Calculations on interstitial Si in CuAu-ordered GaAlAs2 (P-4m2) (an ordered alloy) with r2SCAN with HSE06 band edges (remark: a further charge may be stable; a lower state may be missing) yield a lowest stable charge of 0.00 e. Calculations on Ru at the Σ13(510)[001] symmetric tilt GB in bcc Mo (1.32 solute atoms per nm²) with DFT (PBEsol) (remark: the same calculation in r2SCAN missed its lab check) yield a segregation energy from its most stable site in bulk Mo (negative if bound) (most stable site) of -0.82 eV. With harmonic transition-state theory on RPBE//rev-vdW-DF2, we obtain for the dissociation of adsorbed SiCl2 to adsorbed SiCl and Cl on Sc/Si-terminated ScSi(010) (unit cell with c < a < b) (remark: the program warned about an electronic state; a bond is so stretched that an adsorbate may be little more than its pieces; the barrier may be far too high, as the path may not begin at the reactant's lowest pose; only an estimate, as no saddle converged) a log10 of the backward rate constant in s⁻¹ (300 °C, per site at unit coverages) of -2.0. Calculations on polar orthorhombic (space group No. 29) HfO2 co-substituted with La (12.5% of cation sites) and Ge (6.25% of cation sites) plus compensating O-site vacancies (3.12% of O sites) (stress-free, one quasi-random Hf26La4Ge2O62 cell) with hybrid DFT (HSE06) (remark: not checked against measurements; the polar phase is strongly distorted; uncertain, as one strain is very soft) yield a Hill bulk modulus of 151 GPa and a Hill shear modulus of 41 GPa. Calculations on interstitial P in Ni2Si (Pnma) with DFT (r2SCAN) (remark: a host atom left its site as it relaxed) yield a relaxation volume (192-site supercell) of 18.9 Å³, a distance from the defect atom to the nearest Ni atom of 2.03 Å and a Bader charge of the P defect atom of -0.53 e. With optB88-vdW//r2SCAN+rVV10, we obtain for the reaction HfCl4 → HfCl3* + Cl* at a full inhibitor layer of pyridine (bound by pyridine → C5H4N* + ½ H2; 4.7 per nm²) on bare Cu(111) slab (1.48 nm² cell) (remark: not checked against measurements; the inhibitors move aside, over an unknown barrier) a transition-state energy (relative to the separated reactants) of 0.66 eV, an activation barrier (from the adsorbed state) of 1.15 eV, a shift of the transition-state energy by the inhibitor (inhibited less uninhibited surface, each at its best site) of 1.36 eV and a reaction energy (from the separated reactants to the adsorbed products) of 0.53 eV. With r2SCAN+rVV10, we obtain for the reaction Ge-O + HF → Ge-F + H-O of one molecule with one Ge-O bond in glassy GeO2 (at one 1.76 Å bond picked as typical, with the attacked Ge bonded to O at 1.75, O at 1.76, O at 1.77 and O at 1.77 Å, and the leaving O to 2 Ge at an angle of 126° to the bond, at the transition state) (remark: a learned potential made the glass; the attacked bond doesn't fully break) an imaginary wavenumber with the rest of the glass held still of 518 cm-1, a distance from the attacked Ge to the leaving O of 1.92 Å, a distance from the attacked Ge to the molecule's F of 2.03 Å, a distance from the molecule's F to the transferred H of 1.17 Å and a distance from the leaving O to the transferred H of 1.21 Å. Calculations on the dissociative attachment process e + FeF(CO) → F + Fe(CO)⁻ in the gas phase with r2SCAN-D4//ωB97X-D3(BJ) (remark: not checked against measurements) yield a thermochemical threshold energy at 0 K of 4.86 eV. With HSE06+rVV10 on r2SCAN+rVV10 geometries, we obtain for lone cobalt atom on a free-standing one-layer 1H-WS2 membrane with a small pore of two neighbouring missing S columns (remark: not checked against measurements; assumes that the spin changes freely) a barrier to pass through the sheet from where it lands of 2.65 eV. Calculations on the reaction O-H* + AlMe3 → O-AlMe2* + CH4 (first ligand exchange) on amorphous SiO2 with 4.1 OH per nm² (1.45 nm² cell) with transition-state theory on r2SCAN+rVV10 (remark: this method missed its lab check on barriers; one patch of a glass that a learned potential made) yield a log10 of the rate constant of crossing the barrier in s⁻¹ (from the adsorbed state, 100 °C) of 11.3, a log10 of the rate constant of crossing the barrier in s⁻¹ (from the adsorbed state, 200 °C) of 11.6, a log10 of the rate constant of crossing the barrier in s⁻¹ (from the adsorbed state, 300 °C) of 11.8 and a log10 of the rate constant of crossing the barrier in s⁻¹ (from the adsorbed state, 400 °C) of 12.0. Calculations on a vacuum-separated ZrO2 (111) slab containing 5 cation planes and constructed from the non-centrosymmetric orthorhombic structure (space group Pca2_1) (polar axis c, with 1 × (3 O replaced by 2 N) on each face per 46 Å² cell) with r2SCAN+rVV10 (remark: not checked against measurements; it may have no barrier to the lower form; only metastable) yield a spacing between cation layers 1 and 2 (counted from the polarization's positive face) of 2.939 Å, a spacing between cation layers 2 and 3 (counted from the polarization's positive face) of 3.030 Å, a spacing between cation layers 3 and 4 (counted from the polarization's positive face) of 3.031 Å and a spacing between cation layers 4 and 5 (counted from the polarization's positive face) of 2.893 Å. Calculations on H at the Σ5 (210)[001] symmetric tilt grain boundary in fcc Ir (1.21 solute atoms per nm²) with DFT (r2SCAN) (remark: this method missed its lab check) yield a segregation energy from its most stable site in bulk Ir (negative if bound) (most stable site) of -0.90 eV.